First-principles data

gas-phase dissociative ionization e⁻ + Ru(allyl)I(CO) → Ru(allyl)I⁺ + CO + 2 e⁻ | r²SCAN-D4//ωB97X-D3(BJ) (remark: not checked against measurements; a ground state's spin is unsure) | minimum energy thermochemically required for the reaction at 0 K: 10.10 eV
gas-phase dissociative electron attachment e⁻ + Ru(allyl)I(CO)3 → RuI(CO)3 + allyl⁻ | PBE0-D3(BJ)//ωB97X-D3(BJ) (remark: not checked against measurements) | minimum energy thermochemically required for the reaction at 0 K: 2.05 eV
gas-phase dipolar dissociation e⁻ + ReS → Re⁺ + S⁻ + e⁻ | B2GP-PLYP-D3(BJ)//ωB97X-D3(BJ) (remark: not checked against measurements; a ground state's spin is unsure) | minimum energy thermochemically required for the reaction at 0 K: 9.60 eV
gas-phase dissociative electron attachment e⁻ + AlCpMe2 → AlMe2⁻ + Cp | PBE0-D3(BJ)//ωB97X-D3(BJ) (remark: not checked against measurements) | minimum energy thermochemically required for the reaction at 0 K: 2.54 eV